Calculated properties

r2SCAN meta-GGA gives Zr$_5$BN$_4$ (Cmcm, no. 63) a bulk modulus of 240 GPa.